Simulation summary

| formula | system | theory | remark | dissociation energy at 0 K [eV] |
|---|---|---|---|---|
| the gas-phase dissociation Ru(CO)3⁻ → Ru(CO)2⁻ + CO | - | ωB97M-V//ωB97X-D3(BJ) | not checked against measurements | 1.93 |
| gas-phase dissociation BCl3(NCMe)⁻ → BCl2(NCMe)⁻ + Cl | NCMe: acetonitrile | ωB97M-V//ωB97X-D3(BJ) | not checked against measurements | 3.40 |
| gas-phase dissociation Ir(MeCp)(CO)2⁺ → Ir(CO)2 + MeCp⁺ | - | ωB97M-V//ωB97X-D3(BJ) | not checked against measurements; a ground state's spin is unsure | 4.82 |
| gas-phase dissociation SiH2(OMe2)⁺ → SiH(OMe2)⁺ + H | - | ωB97M-V//ωB97X-D3(BJ) | not checked against measurements | 2.19 |